PBEsol+D3 run on orthorhombic MgSiP2O8 (Amm2), neutral P vacancy defect (site 2 of 2), pure-element reservoirs, 24-atom supercell (remark: doubtful: it includes the strain energy of another functional's geometry) finished: formation enthalpy = 12.39 eV